Calculated properties

formula  space group  method  result
NiAs-type cobalt arsenide  -  DFT-r2SCAN  plasma frequency 4.52 eV; √⟨v_F²⟩ 4.67 ×10⁵ m/s; resistivity–mean free path product (ρλ) 11.6 ×10⁻¹⁶ Ω m²; minimum plasma frequency 4.26 eV; ħω_p (max) 4.64 eV; resistivity scaling figure of merit ρλ for the best axis 10.7 ×10⁻¹⁶ Ω m²
NaGdFeH6  F-43m  DFT-HSE06  theoretical E_gap 3.80 eV